amorphous Ga-Zn oxide (Ga:Zn = 5:1), Ga atom (bonded to 4 O; 2.21 Å from the defect) at an O vacancy with one H 2.0 Å away (charge -1; as H on metal; the missing O was bonded to 3 Ga; the metals nearest to the vacant site are Ga at 1.2 Å, Ga at 1.5 Å, Ga at 2.9 Å, Ga at 3.3 Å and Ga at 3.5 Å) / r²SCAN (remark: not checked against measurements; a learned potential made the glass; metals trap two of the electrons; includes a lasting rearrangement of the glass; without the cell's charged background, about 0.2 eV higher per unit of positive charge; with the core hole its sign may differ) / initial-state Ga 1s binding energy relative to the average for gallium in the defect-free film 0.35 eV / initial-state ΔBE(Ga 1s) vs. the same atom without the defect 0.64 eV
reaction Ti(CH3)2Cp2* → Ti(CH3)2(Cp)* + (Cp)* on Si-terminated C54-TiSi2(111) precovered with 8.8 Cl per nm², supercell area of 1.82 nm² / optB88-vdW//rev-vdW-DF2 (remark: the same calculation in rev-vdW-DF2 missed its lab check on clean surfaces' barriers; the barrier may be far too high, as the path may not begin at the reactant's lowest pose; the surface itself rearranges; counts from the reactant's rearranged layer; the top may be too high, as its layer is in a higher form than the reactant's; may include a further rebuilding of the surface; a lower path may have been missed; only an estimate, as no saddle converged) / energy of the activated complex relative to the reactant in the gas phase 1.13 eV
reaction Ru(EtCp)(dmpd)* → Ru(dmpd)* + (EtCp)* on Ru(10-15) precovered with 5.9 CO per nm², 1.69 nm² cell, dmpd: 2,4-dimethylpentadienyl / RPBE//rev-vdW-DF2 (remark: no saddle was found on the path; the clean surface's value is doubtful; it binds differently on the clean surface; the top lies below the separated reactants or products) / highest energy along the proposed pathway minus the clean-surface value, both relative to the gas phase 1.83 eV
Si-O bond breaking by HF(aq) in SiO2 modeled as a Si(OH)3-OSi(OH)2F cluster, associative pathway, 3 additional explicit waters, etchant concentration 1 mol/L / PBE0-D3(BJ)/SMD//B3LYP-D4 (remark: this method missed its lab check; the change with temperature is unreliable) / log10 k (Eyring, per bond, k in s⁻¹, 80 °C, 1 M etchant) 4.1
elementary step MoO2Cl2* → MoOCl2* + O* on the Si termination of Mo3Si(110) at 7.4 nm⁻² Cl precoverage, supercell area of 1.35 nm² / rev-vdW-DF2 (remark: the layer rearranges into a higher form than its reference, and a lower one may exist) / transition-state Mo–O bond length for the bond being broken 2.53 angstrom / absolute value of the transition-state imaginary frequency, frozen slab 90 cm-1 / Bader charge on the adsorbate in the transition state (net) -2.45 e / ZPE difference between transition state and initial state -0.03 eV
fluorinated (-111) surface of monoclinic HfO2 with 18.3 F atoms per nm², reaction Hf(CH3CN)* + CH3CN(g) → Hf(CH3CN)2* at a top Hf atom (originally bonded to 6 F; already out on the surface, 6.3 Å from its lattice site), rebuilt surface structure, A_cell = 1.31 nm² / r2SCAN+rVV10 (remark: not checked against measurements; the surface has many rebuilt forms, and lower ones may exist; the surface is metastable, as it has a lower form) / energy of reaction for ligand uptake -1.62 eV
amorphous indium gallium zinc oxide with an atomic ratio of In:Ga:Zn = 3:1:2, O atom (neighbours Ga at 1.95 Å (which has 5 O), Zn at 1.97 Å (4 O), In at 2.17 Å (6 O), In at 2.43 Å (6 O)), defect-free quenched configuration #2, spectral broadening 1 eV, measured ZnO peak used as the energy calibration standard / r2SCAN with a full core hole (remark: such values missed their lab check; a learned potential made the glass) / oxygen K-edge absorption peak energy (5th of 5 peaks) 544.4 eV
hybrid organosilica glass (SiCOH) with CH2 substituted for one in four bridging oxygens (simulation cell Si32C16O48H32), reaction Si-O + CH3OH → Si-OCH3 + H-O of one molecule with one Si-O bond, attack on Si bonded to 3 O and 1 C, cleaving one typical 1.62 Å bond to O that bridges 2 Si at 143° / PBE0-D3(BJ) on r2SCAN+rVV10 geometries (remark: the glass is a bond-switching model; a higher saddle may lie on the way) / theoretical transition-state band gap at Γ 6.98 eV
amorphous In-Ga-Zn oxide (In:Ga:Zn = 2:1:1), O atom (bonded to 3 In and 1 Ga at 1.84 to 2.36 Å), defect-free, quenched sample 8 / HSE06 on r2SCAN geometries (remark: such values missed their lab check; a learned potential made the glass) / ¹⁷O NMR quadrupolar coupling parameter C_Q -2.08 MHz
thermal ALD of ZrSi2 on Si-terminated ZrSi2(021) (axes c < a < b) from Zr(N(CH3)2)4, then SiHCl3, then H2, doses: 10 Pa for 2 s then 100 Pa for 10 s then 100 Pa for 10 s, with 5 s purges / a mean-field microkinetic model on rev-vdW-DF2 (worse than guessing on published processes) (remark: this model missed its lab check; growth from the precursor alone may be false; the model has no sink for the precursor's carbon, so any that stays limits growth; saturation is unsure, as dense layers rebuild the surface; self-limited growth, off the film's composition, with solid ZrN favoured; the precursor alone deposits more if its residues can form a compound; not yet steady; growth that counts as self-limited may still rise with the dose) / net growth per cycle (GPC) of Si at 300 °C 0.00 atoms/nm² / net growth per cycle (GPC) of Zr at 300 °C 1.6 atoms/nm²
metathesis reaction ZrH3F + SiH4 → ZrH4 + SiH3F in the gas phase / collision-limit rate theory on r2SCAN-D4//ωB97X-D3(BJ) (remark: not checked against measurements; no saddle was found, and the real rate may be far lower) / log10 rate constant (upper bound, cm3 molecule-1 s-1, 100 °C, high-P limit) -28.2 / log10 rate constant (upper bound, cm3 molecule-1 s-1, 200 °C, high-P limit) -24.2 / log10 rate constant (upper bound, cm3 molecule-1 s-1, 300 °C, high-P limit) -21.6 / log10 rate constant (upper bound, cm3 molecule-1 s-1, 400 °C, high-P limit) -19.7
gas-phase dissociative ionization e⁻ + MoCpH(CO) → MoCp(CO) + H⁺ + 2 e⁻ / CCSD(T)//ωB97X-D3(BJ) (remark: not checked against measurements; some of this molecule's thresholds have a large triples correction; a ground state's spin is unsure) / thermochemical threshold at 0 K 16.38 eV
V_O at the 180° (010) domain wall in orthorhombic Pca2_1 HfO2, same tetragonal distortion in both domains, no polar-layer offset, q = +1, defect at nonpolar parent coordinates (0.25, 0.25, 0.25), 4-coordinate O site, 53 Å² of DW per defect, DW motion without O leaving its cation tetrahedron / r2SCAN+rVV10 (remark: not checked against measurements) / activation energy for motion of an equal area of pristine domain wall 0.264 eV
V_O+2H complex in a-InZnO (In:Zn = 1:2), avg. over sites / HISS + transition-state theory with r2SCAN prefactors (remark: a learned potential made the glass; not checked against measurements) / log10(k/s⁻¹) of the lowest-barrier metal-to-metal H hop at 100 °C, q = 0 3.2 / log10(k/s⁻¹) of the lowest-barrier metal-to-metal H hop at 250 °C, q = 0 6.1 / log10(k/s⁻¹) of the lowest-barrier metal-to-metal H hop at 400 °C, q = 0 7.7
interstitial H near the interface of SiO2 on relaxed Si0.25Ge0.75(001), 1.5 Å into the amorphous SiO2 from interface 2, bonded to 1 O at charge +1, bonded to 1 Si at charge -1, Fermi level at the VBM of Si0.25Ge0.75, against H2 molecules / HISS (remark: one site in one model; not checked against measurements) / defect formation energy in charge state +1 0.88 eV
glassy GeS2, one N2 molecule, at one cell's bottleneck, in a ring of 9 Ge and 9 S atoms, centred 2.42 Å from the nearest atom of the undisturbed glass, closest contact N to S 3.11 Å / r2SCAN on r2SCAN+rVV10 geometries (remark: not checked against measurements; a learned potential made the glass; the energy may include a settling of the glass) / permeation barrier (highest point on the lowest-barrier path through the glass, relative to the free gas) 0.53 eV / diffusion barrier (highest point on the lowest-barrier path through the glass, relative to the lowest-energy site) 0.60 eV
fluorosilicate glass (SiOF) with 7% F (modelled as Si36F8O68), reaction Si-O + HBr → Si-Br + H-O of one molecule with one Si-O bond, at one 1.62 Å bond picked as typical, with the attacked Si bonded to 4 O, and the leaving O to 2 Si at an angle of 150° to the bond / PBE0-D3(BJ) on r2SCAN+rVV10 geometries (remark: the same calculation in r2SCAN+rVV10 missed its lab check on reaction energies; the glass is a bond-switching model) / reaction energy relative to the gas-phase molecule and the pristine glass (negative = exothermic) 1.05 eV
single Mo atom adsorbed at the B step edge (triangular microfacet) of Pd(111) / r2SCAN+rVV10 (remark: the adatom is metastable, as it's lower once it enters or rearranges the surface; functionals disagree on its spin; the slab's magnetism may be an artefact) / adsorption energy difference between the foot of the step and the terrace (step minus terrace, negative if the step is favored) -1.419 eV
amorphous InGaO_x (In/Ga = 1/5), O atom (bonded to 1 In and 2 Ga; 2.91 Å from the defect) (the lower in shift of 2 such) at an O vacancy (charge +2; the missing O was bonded to 1 In and 2 Ga; nearest metals In at 1.9 Å, Ga at 2.0 Å, Ga at 2.6 Å, Ga at 2.7 Å and In at 3.3 Å) / r²SCAN (remark: not checked against measurements; a learned potential made the glass; includes a lasting rearrangement of the glass; without the cell's charged background, about 0.2 eV higher per unit of positive charge; with the core hole its sign may differ) / initial-state O 1s binding energy relative to the average for oxygen in the defect-free film 0.13 eV / initial-state ΔBE(O 1s) vs. the same atom without the defect 0.30 eV
β-Si3N4 (0001) surface without adsorbates, surface Si atom (bonded to 3 N, and to C of the adsorbate; 0.2 Å below the adsorbate-free surface's top heavy atom; one of 2 alike) beside reacted GaEt3 (split into C2H5Ga (on N) and 2 × C2H5 (on Si)), surface coverage 0.67 nm⁻² / r2SCAN on r2SCAN+rVV10 geometries (remark: the surface is metastable, as it has a lower form; other products may be lower) / ground-state QTAIM charge of Si 2.96 e / atoms-in-molecules (AIM) charge on Si with the core vacancy present and its charge counted 2.53 e
reaction Al(CH3)* → Al* + CH3* on Al-terminated D023-ZrAl3(110) / optB88-vdW//rev-vdW-DF2 (remark: the same calculation in rev-vdW-DF2 missed its lab check) / forward barrier E_a,fwd, referenced to the adsorbed reactant 0.82 eV
B4 ZnO, Ag_Zn-Vac_Zn complex, N↑ − N↓ equivalent to 1 μB at q = -2 and 0 μB at q = -3 / HISS (remark: the pair isn't bound at some charges; an unsure charge correction; from an extrapolated curve; such barriers missed their lab check, and real ones can be far lower) / ΔE_b for hole capture, q = -3 (classical, from potential energy curves along the configuration coordinate) 1.23 eV
interstitial O near the interface of SiO2 on 4H-SiC(1-100), 0.0 Å into the 4H-SiC from interface 2, bonded to 1 C + 1 Si at charge +1, bonded to 2 Si at charge -2 / r²SCAN (remark: one site in one model; shallow levels aren't counted; the defect moves or rebonds away from this site) / favored charge state with the Fermi energy at the 4H-SiC VBM 0.00 e / lowest-formation-energy charge state at the 4H-SiC conduction band minimum -2 e
the reaction NiCl2* + Si* → NiCl* + SiCl* on Ni/Si-terminated NiSi(010) (axes b < a < c) / RPBE//rev-vdW-DF2 (remark: this method puts whole depositions too far uphill) / ΔE_rxn (species adsorbed separately) -0.69 eV